MACE-MPA-0 (machine-learned potential) predicts that the (110) surface of Nb2MoNi [P4/mmm] (6.8 Å film) has a surface energy of 2.12 J/m².
r2SCAN predicts that the (110) surface of SnCdSe2 [P4/mmm] (11.6 Å film) (remark: doubtful: it includes the strain energy of another functional's geometry) has a surface energy of 0.25 J/m².
r2SCAN predicts that the (010) face of SrWO$_4$ [#36] (d$_{slab}$ = 14.5 Å) has a surface energy of 0.39 J/m².
PET-OMat-S (machine-learned potential) predicts that the (11$\bar{2}$0) face of Mg$_4$IrPtAl$_2$ [#187] (d$_{slab}$ = 10.8 Å) has a surface energy of 1.19 J/m².
HSE06 predicts that the (100) face of Cd$_4$ZnS$_5$ [#44] (d$_{slab}$ = 6.1 Å) has a surface energy of 0.43 J/m².
PET-MAD-S 1.6 (machine-learned potential) predicts that the (11-20) surface of PbSnPo2 [R-3m] (6.9 Å film) has a surface energy of 0.42 J/m².
HSE06 predicts that the (010) surface of YWO4 [Cmmm] (10.3 Å film) (remark: doubtful: it includes the strain energy of another functional's geometry) has a surface energy of 0.61 J/m².
PET-OMat-S (machine-learned potential) gives the (100) surface of Nb3MoRu2 [Cmmm] (8.9 Å film) a surface energy of 2.30 J/m².
OFR2 gives the (010) surface of Sr2ZnAl3 [Cm] (9.4 Å film) (remark: doubtful: it includes the strain energy of another functional's geometry) a surface energy of 0.94 J/m².
r2SCAN+D4 gives the (001) face of Li$_2$O [#136] (d$_{slab}$ = 13.8 Å) (remark: doubtful: it includes the strain energy of another functional's geometry) a surface energy of 1.39 J/m².
PBEsol gives the (110) surface of Ca3Zn2Si4 [C2/m] (7.7 Å film) a surface energy of 1.07 J/m².
PBEsol+D3(BJ) gives the (110) surface of BaSr3S4 [P4/mmm] (12.2 Å film) (remark: doubtful: it includes the strain energy of another functional's geometry) a surface energy of 0.67 J/m².
r2SCAN+D3(BJ) gives the (11$\bar{2}$0) face of RbBrF$_2$ [#166] (d$_{slab}$ = 6.8 Å) a surface energy of 0.21 J/m².
PBEsol predicts that the (001) face of V$_{10}$Mn [#12] (d$_{slab}$ = 4.9 Å) has a surface energy of 3.12 J/m².
r2SCAN+D3(BJ) gives the (111) face of IrPt$_3$ [#221] (d$_{slab}$ = 13.5 Å) a surface energy of 2.41 J/m².
HSE06 gives the (110) face of RhZnSn [#216] (d$_{slab}$ = 8.6 Å) (remark: doubtful: it includes the strain energy of another functional's geometry) a surface energy of 1.07 J/m².
r2SCAN gives the (010) face of In$_3$Ga$_2$As$_4$Sb [#8] (d$_{slab}$ = 8.5 Å) a surface energy of 0.55 J/m².
PBEsol predicts that the (001) face of FeNi$_2$ [#63] (d$_{slab}$ = 5.2 Å) has a surface energy of 2.71 J/m².
r2SCAN gives the (100) face of Li$_2$CN$_2$ [#139] (d$_{slab}$ = 5.5 Å) a surface energy of 0.44 J/m².
GAM gives the (110) face of B2 RhGa [#221] (d$_{slab}$ = 8.5 Å) (remark: doubtful: it includes the strain energy of another functional's geometry) a surface energy of 1.52 J/m².
PBEsol predicts that the (11-20) surface of YGaSe2 [R-3m] (10.1 Å film) has a surface energy of 0.74 J/m².
PBEsol gives the (10$\bar{1}$0) face of Ru$_3$Co [#194] (d$_{slab}$ = 9.1 Å) a surface energy of 3.30 J/m².
PET-OMat-S (machine-learned potential) predicts that the (10$\bar{1}$0) face of Ca$_3$STe$_2$ [#194] (d$_{slab}$ = 3.7 Å) has a surface energy of 0.58 J/m².
HSE06 predicts that the (10$\bar{1}$0) face of PtB [#164] (d$_{slab}$ = 15.9 Å) (remark: doubtful: it includes the strain energy of another functional's geometry) has a surface energy of 1.71 J/m².